DFT results

formula & space group & functional & remark & result \\
\hline
Mn$_6$GeSi(30$\bar{3}$1) slab & P$\bar{6}$m2, hexagonal & r²SCAN & - & surface energy 1.55 J m-2 \\
1L-WSeTe/1L-PtTeSe & - & r2SCAN+rVV10 & unreliable, as it has next to no gap & adhesion energy 16.7 meV/Å^2; interface spacing 3.66 Å; interface dipole potential step -0.309 eV \\
yttrium oxide (110) [Ia$\bar{3}$] on magnesium titanate (10$\bar{1}$4) [R$\bar{3}$] & - & r2SCAN+rVV10 & - & work of separation (WoS) 1.68 J m-2; minimum distance across the interface d$_{min}$ 1.87 Å; interfacial dipole energy -1.79 eV \\
P21/m Ta2Se3(10-1) on I-42m NiSi3P4(100) & - & r2SCAN+rVV10 & - & minimum distance across the interface d$_{min}$ 2.57 Å; interfacial dipole energy -0.712 eV \\
In0.375Ga0.625As/In0.5625Ga0.4375As on In0.375Ga0.625As(001) & - & HSE06 + spin-orbit coupling & - & conduction-band edge of In$_{0.5625}$Ga$_{0.4375}$As above that of In$_{0.375}$Ga$_{0.625}$As -0.0530 eV; valence-band edge of In$_{0.375}$Ga$_{0.625}$As above that of In$_{0.5625}$Ga$_{0.4375}$As -0.0611 eV; theoretical bandgap of In$_{0.375}$Ga$_{0.625}$As 0.743 eV; theoretical bandgap of In$_{0.5625}$Ga$_{0.4375}$As 0.629 eV \\
Co$_2$Al$_9$(001) [P2$_1$/c] on molybdenum phosphide (10$\bar{1}$0) [P$\bar{6}$m2] & - & r2SCAN+rVV10 & - & work of separation (WoS) 2.84 J m-2; minimum distance across the interface d$_{min}$ 2.06 Å; contact potential difference (CPD) -0.982 eV \\
holmium(10$\bar{1}$0) [P6$_3$/mmc] on diiridium phosphide (100) [Fm$\bar{3}$m] & - & r2SCAN+rVV10 & - & work of separation (WoS) 5.05 J m-2; minimum distance across the interface d$_{min}$ 2.59 Å; contact potential difference (CPD) -1.64 eV \\
titanium nitride (100) [Fm$\bar{3}$m] on rubidium pentasulfide (001) [P2$_1$2$_1$2$_1$] & - & r2SCAN+rVV10 & - & minimum distance across the interface d$_{min}$ 2.44 Å; interfacial dipole energy -1.20 eV \\